First-principles data

r2SCAN gives Ga at the In position (site 3 of 6) in In6AsSb5 in P1, triclinic (on 1 of 18 sublattice sites) a substitution energy of 0.02 eV.